Compound	Symmetry	System	Theory	Remark	Result
Ti₂Mo₃	R3̄m, #166	-	DFT (LDA)	-	electronic DOS in a window of about ±0.2 eV centered on the Fermi energy 0.993 states/eV per atom
ordered Cd₀.₂₅Zn₀.₇₅O	Pm, #6	Cu at the Cd position (CuCd) (site 2 of 2), 1 out of 4	DFT-r2SCAN	-	total spin moment m_s of the cell 1 μ_B; maximum local spin moment 0.654 μ_B
GaAlBAs3	Pm	Se substituting for As (site 6 of 6), 1 in 24	WC	doubtful: it includes the strain energy of another functional's geometry	substitution energy 0.75 eV
YRuIrSi₂	I4̄m2, #119	neutral Ru vacancy (VRu), 25-atom supercell	rev-vdW-DF2	-	electronic DOS in a window of about ±0.4 eV centered on the Fermi energy 0.406 states/eV per atom
CaOBr	C2/m, #12	-	DFT-r2SCAN	doubtful	reciprocal of the direction-averaged inverse hole effective mass 2.152 m0
BaMg₂Sn₂ (100)	P4/nmm, #129	d_slab = 9.7 Å	BEEF-vdW	-	calculated band-gap energy 0.00 eV
Bi₂SbTe	R3̄m, #166	-	DFT-r2SCAN	doubtful: it includes the strain energy of another functional's geometry	ΔH_f -0.02 eV per atom
ordered Mg₀.₁₂₅Cd₀.₇₅Zn₀.₁₂₅Se	I4̄m2, #119	neutral Cd vacancy (VCd), 32-atom supercell, referenced to the pure elements	DFT-HSE06	doubtful: it includes the strain energy of another functional's geometry	formation enthalpy 4.35 eV
Cu₄SnSb	F4̄3m, #216	As at the Sn position (AsSn), 1 out of 4	DFT-PBEsol	-	electronic DOS in a window of about ±0.4 eV centered on the Fermi energy 0.341 states/eV per atom
TaWS₂Te₂	P6̄m2, #187	Sb at the Te position (SbTe), 1 out of 8	r2SCAN+SOC	-	electronic DOS in a window of about ±0.4 eV centered on the Fermi energy 0.482 states/eV per atom
La₂YNi	P4mm, #99	-	DFT-r2SCAN	-	ΔH_f -0.11 eV per atom
Ba₂SiO₂S₂	P2₁/m, #11	-	DFT-HSE06	-	mean atomic volume 22.2 Å³ per atom